Compound, System, Functional, Remark, ⟨d⟩ of the stretching bonds [Å]
(101)-oriented alpha-cristobalite SiO2 with 4.9 Q3 Si-OH surface sites per nm², "band of the Si-O stretch of O bonded to Ru and Si (one mode per cell) at the reacting site before the step O-Ru(EtCp)* + N2H4 → O-Ru(NHNH2)* + EtCpH (earlier: Ru(EtCp)(dmpd) binds at O-H and loses dmpd as Hdmpd; dmpd = 2,4-dimethylpentadienyl), slab model with a cell area of 1.6 nm²", DFT (PBEsol), another conformer than in r2SCAN+rVV10, 1.603